Simulation summary

When orthorhombic Au2 Co1 Mn2 N1 Ni3 (Fmm2) is calculated with SevenNet-l3i5 (machine-learned potential) (remark: doubtful: it relaxed to a cell whose proportions differ from the given one's by over 8%), the Voigt–Reuss–Hill shear modulus is 25.11 GPa, the Young's modulus (Voigt–Reuss–Hill average) is 70.73 GPa, the highest Γ-point phonon frequency of the simulation cell is 635.0 cm⁻¹, the E_mix (ref. Mn2Ni4Au2N and Mn2Co4Au2N, both I4/mmm) is -0.514 meV atom⁻¹, the ν_VRH is 0.408 and the polycrystalline longitudinal sound velocity is 3.827 km s⁻¹.

When a (101) slab of Al3 Nb5 (thickness ≈ 11 Å, Hf substituted for the outermost Nb) is calculated with DFT-PBEsol, the mean distance to the closest neighbouring atom is 2.657 Å, the vertical distance between the top and bottom atoms is 10.19 Å and the nearest-neighbor distance between a substituted site and the rest of the film is 2.765 Å.